First-principles data

DFT (r2SCAN) predicts that Ar in an interstitial position (Ar_{i}) in Ti2AlC [P63/mmc, hexagonal] (lowest-energy site, Ar coordinated by 2 Ti and 3 Al, host Al pushed off lattice sites) has a ħω_min of the three Ar normal modes (frozen host) of 25 meV, an Ar vibrational energy ħω (middle of three modes, frozen host lattice) of 25 meV and a highest of the three localised-mode energies of argon (frozen host) of 39 meV.